Crystal, Symmetry, Case, Functional, Remark, Result
NbWS4, P-6m2, -, DFT-PBE, doubtful: it includes the strain energy of another functional's geometry, formation energy -0.94 eV/atom
Ga4AlAs3Sb2, #8, +1.6% (001) biaxial strain, DFT-PBE, -, "energy relative to the unstrained cell 4.022 meV/atom; mean in-plane stress, positive in tension 1.601 GPa"
Pd2GeSi, Pmm2, -, DFT-PBE, -, density of states within about 0.2 eV of the Fermi level 0.417 states/eV per atom; mean Fermi velocity 6.843 10⁵ m/s
Ga5PAs4, #160, -, DFT-PBE, -, lattice constant a 4.030 Å; lattice constant c 49.35 Å; density 4.876 g/cm³; mean distance to the nearest neighbour 2.454 Å; shortest distance from P to its first shell of neighbours 2.389 Å; longest distance from P to its first shell of neighbours 2.443 Å
titanium niobium nitride TiNbN2, #123, -, DFT (r2SCAN), -, volume 10.2 Å³/atom
iridium platinum silicide IrPt7Si8, #6, +1.5% (100) biaxial strain, DFT (r2SCAN), -, longest distance from Pt to its first shell of neighbours 2.998 Å; strain normal to the (100) plane -1.206 %
SrFeO2, P4/mmm, no spin, DFT-PBE, -, theoretical band gap 0.00 eV
strontium zirconium ruthenium oxide Sr2ZrRuO6, #123, -, AM05, not the ground state; doubtful, largest spin moment on one atom 0.002 μB